We ran rev-vdW-DF2 on the reaction Rh(hfac)(CO)2* → Rh(hfac)(CO)* + CO* on Rh(211) (hfac: hexafluoroacetylacetonate) and found that its Rh-C bond length in the transition state (breaking bond) is 2.53 Å, its magnitude of the imaginary vibrational wavenumber at the saddle point, slab kept rigid is 114 cm^-1, its net Bader charge of the adsorbate at the transition state is -1.18 e and its zero-point energy contribution to the forward activation barrier is -0.04 eV.